First-principles data

| formula | space group | system | functional | result |
|---|---|---|---|---|
| Ca5IBr4F5 | P4/n, no. 85 | - | r2SCAN+rVV10 | cell volume per atom 21 Å^3/atom |
| Ca2SeS | R-3m, no. 166 | temperature: 300 | Boltzmann equation in r2SCAN | mean phonon thermal conductivity at 300 K calculated with the r2SCAN functional 9.8 W/(m K); r2SCAN BTE phonon thermal conductivity κ_ph in the direction of poorest heat conduction at 300 K 9.56 W/(m K); ratio of κ_L in the most conductive direction to that in the least conductive at 300 K (Boltzmann transport, r²SCAN) 1.04; mean ratio of phonon line width to phonon frequency at 300 K (DFT-BTE, r2SCAN) 0.84 %; relative coherence contribution to the lattice thermal conductivity at 300 K (BTE, r2SCAN) 1.04 % |
| Pd6Au2O9 | C2/c, no. 15 | - | r²SCAN | cell volume per atom 13 Å^3/atom |
| KZnAs | P63/mmc | - | HSE06 | calculated bandgap energy 1.2 eV |
| AgCu3O2 | I4_132, no. 214 | temperature: 600, bands: hse06, carriers: holes, doping: 19 | AMSET without the carriers' screening of phonons (r2SCAN's bands fitted to HSE06's, with spin-orbit coupling) | p-type Seebeck coefficient S (10¹⁹ cm⁻³, 600 K, AMSET) 442 μV/K; maximum p-type power factor at 600 K from AMSET 7.7 μW/(cm K²); maximum p-type power factor along the best axis at 600 K from AMSET 7.7 μW/(cm K²); best-to-worst-axis S²σ ratio at 600 K from AMSET, at the hole concentration that maximises the best-axis S²σ 1.0; peak p-type ZT at 600 K with an assumed lattice thermal conductivity 0.36 |
| K2FeO3 | Cmcm | - | r2SCAN+U | ρ 3.30 g/cm^3; energy relative to competing phases 24 meV atom⁻¹ |
| Gd2GeO5 | P2_1/c, no. 14 | - | r²SCAN | shear modulus 48 GPa; Young modulus 126 GPa |
| LaPdBi | F-43m | temperature: 300, bands: hse06, carriers: holes, doping: 19 | phonons at Γ and the response to a field (r2SCAN) | ε_s (AMSET input) 21.8; effective POP energy 17 meV |
| HfZr3O8 | P1, no. 1 | - | r²SCAN | magnetic moment 0.0 Bohr magnetons per atom |
| AuOCl | R-3, no. 148 | - | r²SCAN | K_0 54 GPa |
| HgZn3BeSe5(032) surface | P1, no. 1 | - | r2SCAN+rVV10 | surface energy σ 0.5 J/m^2 |
| Sr2YSb3Te8 | C2/m | - | r²SCAN | high-frequency dielectric constant ε_∞ 11.52 |